{"compound": "TiV2MoO6", "space_group": "R3", "method": "DFT (PBEsol)", "volume [Å³/atom]": 9.9}
{"compound": "MgZn7O8", "space_group": "P3m1", "system": "-1.5% biaxial strain in the (0001) plane", "method": "r2SCAN meta-GGA", "volume [Å³/atom]": 11.6}
{"compound": "BaIrH6", "space_group": "R-3m", "method": "DFT (PBEsol)", "volume [Å³/atom]": 11.4}
{"compound": "Ca2BiSbO6", "space_group": "R-3, no. 148", "method": "MACE-MPA-0 (machine-learned potential)", "volume [Å³/atom]": 14.5}